Calculated properties

Rh4Sb3Te5 (R3), 121Sb Mössbauer spectrum | DFT-r2SCAN | Sb isomer shift δ (vs. InSb): -0.63 mm/s | electric quadrupole interaction parameter eQV_zz for antimony: -12.54 mm/s | electric field gradient Vzz at Sb: 28.6 ×10²¹ V/m² | EFG asymmetry parameter η at the Sb site: 0.08
Pd5AlSb (P4/mmm), 121Sb Mössbauer spectrum | DFT-r2SCAN | Sb isomer shift δ (vs. InSb): 1.84 mm/s | electric quadrupole interaction parameter eQV_zz for antimony: 3.15 mm/s | electric field gradient Vzz at Sb: -7.18 ×10²¹ V/m² | EFG asymmetry parameter η at the Sb site: 0.00
orthorhombic CrIn2SbO8 (Cmmm), Mössbauer hyperfine parameters of 121Sb | DFT-r2SCAN | Sb isomer shift δ (vs. InSb): 7.79 mm/s | electric quadrupole interaction parameter eQV_zz for antimony: -5.49 mm/s | electric field gradient Vzz at Sb: 12.5 ×10²¹ V/m² | EFG asymmetry parameter η at the Sb site: 0.85
Sc3CSb (Pm-3m), 121Sb Mössbauer spectrum | DFT-r2SCAN | Sb isomer shift δ (vs. InSb): 2.17 mm/s | electric quadrupole interaction parameter eQV_zz for antimony: 0.00 mm/s
orthorhombic ZrSbSe (Immm), Mössbauer hyperfine parameters of 121Sb | DFT-r2SCAN | Sb isomer shift δ (vs. InSb): 0.02 mm/s | electric quadrupole interaction parameter eQV_zz for antimony: -10.96 mm/s | electric field gradient Vzz at Sb: 25.0 ×10²¹ V/m² | EFG asymmetry parameter η at the Sb site: 0.57
monoclinic AuSbTe (P2_1/c), Mössbauer hyperfine parameters of 121Sb | r2SCAN+rVV10 | Sb isomer shift δ (vs. InSb): -2.78 mm/s | electric quadrupole interaction parameter eQV_zz for antimony: -8.72 mm/s | electric field gradient Vzz at Sb: 19.9 ×10²¹ V/m² | EFG asymmetry parameter η at the Sb site: 0.23
tetragonal Au2Ca5Sb (I4/mcm), Mössbauer hyperfine parameters of 121Sb | DFT-r2SCAN | Sb isomer shift δ (vs. InSb): 1.14 mm/s | electric quadrupole interaction parameter eQV_zz for antimony: -0.29 mm/s | electric field gradient Vzz at Sb: 0.66 ×10²¹ V/m² | EFG asymmetry parameter η at the Sb site: 0.00
hexagonal Zr4C2SbSe (P-6m2), Mössbauer hyperfine parameters of 121Sb | DFT-r2SCAN | Sb isomer shift δ (vs. InSb): 0.31 mm/s | electric quadrupole interaction parameter eQV_zz for antimony: 8.56 mm/s | electric field gradient Vzz at Sb: -19.5 ×10²¹ V/m² | EFG asymmetry parameter η at the Sb site: 0.00
hexagonal CuSc4C2Sb (P-6m2), Mössbauer hyperfine parameters of 121Sb | DFT-r2SCAN | Sb isomer shift δ (vs. InSb): -0.83 mm/s | electric quadrupole interaction parameter eQV_zz for antimony: 15.80 mm/s | electric field gradient Vzz at Sb: -36.0 ×10²¹ V/m² | EFG asymmetry parameter η at the Sb site: 0.00
monoclinic AlIn2SbSe6 (C2/c), Mössbauer hyperfine parameters of 121Sb | r2SCAN+rVV10 | Sb isomer shift δ (vs. InSb): -6.94 mm/s | electric quadrupole interaction parameter eQV_zz for antimony: 3.32 mm/s | electric field gradient Vzz at Sb: -7.57 ×10²¹ V/m² | EFG asymmetry parameter η at the Sb site: 0.47
La2Pd6BSb (R-3m), 121Sb Mössbauer spectrum | DFT-r2SCAN | Sb isomer shift δ (vs. InSb): 2.62 mm/s | electric quadrupole interaction parameter eQV_zz for antimony: -0.99 mm/s | electric field gradient Vzz at Sb: 2.26 ×10²¹ V/m² | EFG asymmetry parameter η at the Sb site: 0.00
Cu3SbF12 (Im-3m), 121Sb Mössbauer spectrum | DFT-r2SCAN | Sb isomer shift δ (vs. InSb): 9.47 mm/s | electric quadrupole interaction parameter eQV_zz for antimony: 0.00 mm/s
tetragonal NpSbTe (P4/nmm), Mössbauer hyperfine parameters of 121Sb | r2SCAN+rVV10 | Sb isomer shift δ (vs. InSb): -0.89 mm/s | electric quadrupole interaction parameter eQV_zz for antimony: 18.87 mm/s | electric field gradient Vzz at Sb: -43.0 ×10²¹ V/m² | EFG asymmetry parameter η at the Sb site: 0.02
tetragonal Ga2Ni9Sb (P4/mmm), Mössbauer hyperfine parameters of 121Sb | DFT-r2SCAN | Sb isomer shift δ (vs. InSb): 2.73 mm/s | electric quadrupole interaction parameter eQV_zz for antimony: -2.12 mm/s | electric field gradient Vzz at Sb: 4.84 ×10²¹ V/m² | EFG asymmetry parameter η at the Sb site: 0.00
orthorhombic Zr5Sb (Cmmm), Mössbauer hyperfine parameters of 121Sb | DFT-r2SCAN | Sb isomer shift δ (vs. InSb): 2.52 mm/s | electric quadrupole interaction parameter eQV_zz for antimony: 0.46 mm/s | electric field gradient Vzz at Sb: -1.04 ×10²¹ V/m² | EFG asymmetry parameter η at the Sb site: 0.53
hexagonal AlZr5Sb3 (P6_3/mcm), Mössbauer hyperfine parameters of 121Sb | DFT-r2SCAN | Sb isomer shift δ (vs. InSb): 1.89 mm/s | electric quadrupole interaction parameter eQV_zz for antimony: 2.82 mm/s | electric field gradient Vzz at Sb: -6.42 ×10²¹ V/m² | EFG asymmetry parameter η at the Sb site: 0.37
monoclinic Bi2Pd8Sb (C2/m), Mössbauer hyperfine parameters of 121Sb | DFT-r2SCAN | Sb isomer shift δ (vs. InSb): 1.37 mm/s | electric quadrupole interaction parameter eQV_zz for antimony: 2.55 mm/s | electric field gradient Vzz at Sb: -5.81 ×10²¹ V/m² | EFG asymmetry parameter η at the Sb site: 0.27
tetragonal CrGeSbO6 (P4_2nm), Mössbauer hyperfine parameters of 121Sb | DFT-r2SCAN | Sb isomer shift δ (vs. InSb): 8.15 mm/s | electric quadrupole interaction parameter eQV_zz for antimony: 2.23 mm/s | electric field gradient Vzz at Sb: -5.10 ×10²¹ V/m² | EFG asymmetry parameter η at the Sb site: 0.11
orthorhombic RhSbO4 (Imma), Mössbauer hyperfine parameters of 121Sb | DFT-r2SCAN | Sb isomer shift δ (vs. InSb): 4.69 mm/s | electric quadrupole interaction parameter eQV_zz for antimony: 7.36 mm/s | electric field gradient Vzz at Sb: -16.8 ×10²¹ V/m² | EFG asymmetry parameter η at the Sb site: 0.61
Ca3Au2Sb2 (C2/m), 121Sb Mössbauer spectrum | r2SCAN+rVV10 | Sb isomer shift δ (vs. InSb): 0.48 mm/s | electric quadrupole interaction parameter eQV_zz for antimony: -12.10 mm/s | electric field gradient Vzz at Sb: 27.6 ×10²¹ V/m² | EFG asymmetry parameter η at the Sb site: 0.65
orthorhombic Ta3CSb (Cmcm), Mössbauer hyperfine parameters of 121Sb | DFT-r2SCAN | Sb isomer shift δ (vs. InSb): 2.45 mm/s | electric quadrupole interaction parameter eQV_zz for antimony: -1.52 mm/s | electric field gradient Vzz at Sb: 3.46 ×10²¹ V/m² | EFG asymmetry parameter η at the Sb site: 0.11
YCuSbO (P4/nmm), 121Sb Mössbauer spectrum | DFT-r2SCAN | Sb isomer shift δ (vs. InSb): 0.70 mm/s | electric quadrupole interaction parameter eQV_zz for antimony: 9.05 mm/s | electric field gradient Vzz at Sb: -20.7 ×10²¹ V/m² | EFG asymmetry parameter η at the Sb site: 0.00
monoclinic SnKSbTe3 (P2_1/m), Mössbauer hyperfine parameters of 121Sb | r2SCAN+rVV10 | Sb isomer shift δ (vs. InSb): -7.02 mm/s | electric quadrupole interaction parameter eQV_zz for antimony: 1.22 mm/s | electric field gradient Vzz at Sb: -2.78 ×10²¹ V/m² | EFG asymmetry parameter η at the Sb site: 0.69
tetragonal BiEu2Ba2SbO (I4mm), Mössbauer hyperfine parameters of 121Sb | r2SCAN+rVV10 | Sb isomer shift δ (vs. InSb): 1.49 mm/s | electric quadrupole interaction parameter eQV_zz for antimony: 0.18 mm/s | electric field gradient Vzz at Sb: -0.41 ×10²¹ V/m² | EFG asymmetry parameter η at the Sb site: 0.00
monoclinic CsSbCl6 (C2/c), Mössbauer hyperfine parameters of 121Sb | r2SCAN+rVV10 | Sb isomer shift δ (vs. InSb): 4.72 mm/s | electric quadrupole interaction parameter eQV_zz for antimony: 0.58 mm/s | electric field gradient Vzz at Sb: -1.32 ×10²¹ V/m² | EFG asymmetry parameter η at the Sb site: 0.70
orthorhombic Au8Ag4Sb (Pmm2), Mössbauer hyperfine parameters of 121Sb | DFT-r2SCAN | Sb isomer shift δ (vs. InSb): -2.70 mm/s | electric quadrupole interaction parameter eQV_zz for antimony: 2.37 mm/s | electric field gradient Vzz at Sb: -5.40 ×10²¹ V/m² | EFG asymmetry parameter η at the Sb site: 0.12
Na3Ba2YbBiSb2 (Amm2), 121Sb Mössbauer spectrum | r2SCAN+rVV10 | Sb isomer shift δ (vs. InSb): 1.30 mm/s | electric quadrupole interaction parameter eQV_zz for antimony: -1.16 mm/s | electric field gradient Vzz at Sb: 2.65 ×10²¹ V/m² | EFG asymmetry parameter η at the Sb site: 0.39
cubic CoScLiSb (F-43m), Mössbauer hyperfine parameters of 121Sb | DFT-r2SCAN | Sb isomer shift δ (vs. InSb): 3.28 mm/s | electric quadrupole interaction parameter eQV_zz for antimony: 0.00 mm/s
B6Sb (R-3m), 121Sb Mössbauer spectrum | DFT-r2SCAN | Sb isomer shift δ (vs. InSb): 2.06 mm/s | electric quadrupole interaction parameter eQV_zz for antimony: -9.26 mm/s | electric field gradient Vzz at Sb: 21.1 ×10²¹ V/m² | EFG asymmetry parameter η at the Sb site: 0.00
cubic Pu3CSb (Pm-3m), Mössbauer hyperfine parameters of 121Sb | DFT-r2SCAN | Sb isomer shift δ (vs. InSb): 1.63 mm/s | electric quadrupole interaction parameter eQV_zz for antimony: 0.00 mm/s
tetragonal Ag3Pd4Sb (I4/mmm), Mössbauer hyperfine parameters of 121Sb | DFT-r2SCAN | Sb isomer shift δ (vs. InSb): 1.28 mm/s | electric quadrupole interaction parameter eQV_zz for antimony: -2.13 mm/s | electric field gradient Vzz at Sb: 4.87 ×10²¹ V/m² | EFG asymmetry parameter η at the Sb site: 0.00
PdPtSbO6 (C2/c), 121Sb Mössbauer spectrum | DFT-r2SCAN | Sb isomer shift δ (vs. InSb): 6.41 mm/s | electric quadrupole interaction parameter eQV_zz for antimony: -3.24 mm/s | electric field gradient Vzz at Sb: 7.39 ×10²¹ V/m² | EFG asymmetry parameter η at the Sb site: 0.48